Compound	Case	Theory	Remark	Result
decomposition of surface-bound CH3CHCH2 to surface-bound CH3CCH2 and hydrogen adatom on Mo(110)	-	RPBE//rev-vdW-DF2	-	activation energy from the adsorbed reactant 0.53 eV; apparent activation energy relative to the gas-phase reactant -0.19 eV
C6* (ring) → C6* (chain) on Ru(10-15)	chain-C6: a chain of bare carbon atoms, ring-C6: a ring of bare carbon atoms	optB88-vdW//rev-vdW-DF2	the same calculation in rev-vdW-DF2 missed its lab check	activation energy from the adsorbed reactant 0.41 eV